With HSE06, we obtain for Si on C's site next to interstitial O in 4H-SiC [P63mc] (4H polytype, charge -1, spin 1/2, on the hexagonal site of C, about Cs symmetry, nucleus: Si with 1 O at 1.82 Å and 4 Si at 2.15 to 2.24 Å, part of the defect and with the most spin) (remark: this charge is never the stable one; the isotropic part lacks core polarization) a ²⁹Si HFC Axx (principal value of smallest magnitude) of -48.7 MHz, a ²⁹Si hyperfine parameter A2 (principal values ordered by magnitude) of -55.5 MHz and a largest-magnitude principal value of the ²⁹Si hyperfine tensor of -107 MHz.